[vdW-DF3-opt2] Al2GeO5 in Cmcm, orthorhombic: electron effective mass = 0.44 m₀
[HSE06] vanadium cobalt germanide (VCoGe) in Pnma, orthorhombic, (100) surface, 11.9 Å thick film: calculated electronic band gap = 0.00 eV
[PBEsol] CsClF2 in C2/m: ΔH_f = -1.76 eV/atom
[r²SCAN] niobium sulfide (Nb3S) in C2, monoclinic, Se_S defect, 1/8 substitution: substitution energy = 0.98 eV